orthorhombic TiB in Cmcm by DFT-PBEsol => DOS within ~0.4 eV of EF 0.575 states/eV per atom
monoclinic SnCu10Ge in C2/m, pressure: 3 GPa by DFT-HSE06 => DOS within ~0.4 eV of EF 0.216 states/eV per atom
rhombohedral MnTa3S8 in R-3m by rVV10 => DOS within ~0.4 eV of EF 0.531 states/eV per atom, spin polarization near the Fermi level -16.91 %, Hill-averaged shear modulus GH 21.08 GPa, E_VRH 54.03 GPa, elastic stiffness c11 125.4 GPa, elastic stiffness c12 18.38 GPa
tetragonal Ru2SrSi2 in I4/mmm by DFT-PBEsol (remark: doubtful: it relaxed to a cell whose proportions differ from the given one's by over 8%) => DOS within ~0.4 eV of EF 0.419 states/eV per atom, maximum phonon frequency at Γ (simulation cell) 413.8 cm⁻¹
monoclinic Pt6W3CrV2 in C2/m by DFT-HSE06 (remark: not the ground state) => DOS within ~0.4 eV of EF 0.392 states/eV per atom, spin polarization near the Fermi level 7.00 %, highest spin magnetic moment among all atomic sites 3.386 μB
monoclinic PbSnGe2CSi3 in Pm by DFT-PBEsol (remark: doubtful) => DOS within ~0.4 eV of EF 0.305 states/eV per atom
orthorhombic GaIn2Co3Sc6 in Cmmm by DFT-PBEsol => DOS within ~0.4 eV of EF 0.581 states/eV per atom, spin polarization near the Fermi level 2.67 %, Hill-averaged shear modulus GH 45.82 GPa, E_VRH 118.4 GPa, maximum phonon frequency at Γ (simulation cell) 274.4 cm⁻¹, highest spin magnetic moment among all atomic sites 0.784 μB
monoclinic Zr6MoTi2N3 in C2/m, -3% strain along [010], no Poisson relaxation by DFT-r2SCAN => DOS within ~0.4 eV of EF 0.673 states/eV per atom, strain energy per atom 9.767 meV per atom, σ_uniaxial (tensile > 0) -6.255 GPa